Within DD-PBE0 on HSE06 geometries, a substitutional Ni impurity at the Sn site (Ni_Sn) in rutile SnO₂ (charge +1, spin 1/2, about C2v symmetry, nucleus: Sn with 6 O at 2.05 to 2.09 Å, 3.63 Å from the atom with the most spin, mean of 2 alike) (remark: the isotropic part lacks core polarization) is found to have an isotropic component of the tin-119 hyperfine tensor of 22.0 MHz and an anisotropic ¹¹⁹Sn hyperfine coupling constant b (A∥ = a + 2b) of -0.38 MHz.